First-principles data

free-standing (001) slab of nonpolar orthorhombic (Pbcn) HfO₂ with 4 cation layers, indices defined for lattice constants 4.9, 5.7, 5.2 Å, nothing adsorbed | r2SCAN+rVV10 (remark: not checked against measurements) | surface energy per unit area (mean of both faces): 2.0 J m-2 | excess energy over the monoclinic bulk crystal (space group P21/c): 996.0 meV per cation | total energy of the corresponding bulk phase relative to the bulk m-phase (P21/c): 120.4 meV per cation | unsigned vacuum potential jump ΔV_vac between opposite faces: 0.00 eV
substrate-free ZrO₂ film 6 cation layers thick, cut parallel to the (001) plane of the monoclinic P21/c crystal, 27 Å² surface cell, 1 NH₃ added to each of the top and bottom faces | PBEsol on r2SCAN+rVV10 geometries (remark: not checked against measurements) | surface energy per unit area (mean of both faces, relative to the crystal and free NH3 at 0 K): 0.7 J m-2 | formation energy relative to monoclinic P21/c bulk and gas-phase NH₃ at 0 K: 197.8 meV per cation | ΔE_ads per NH₃ vs. the bare slab (exothermic if negative): -1.405 eV
freestanding (001)-oriented tetragonal Hf₀.₅Zr₀.₅O₂ (P42/nmc) thin film with a thickness of 6 cation layers, 2 H₂O adsorbed on each side of the slab per 26 Å² cell, Hf and Zr on alternating planes, indexed to a 3.6 × 3.6 × 5.2 Å bulk cell | PBEsol on r2SCAN+rVV10 geometries (remark: the same calculation in r2SCAN+rVV10 missed its lab check; it may have no barrier to the lower form; only metastable) | surface energy per unit area (mean of both faces, relative to the crystal and free H2O at 0 K): -0.2 J m-2 | ΔE_ads per H₂O vs. the bare slab (exothermic if negative): -1.278 eV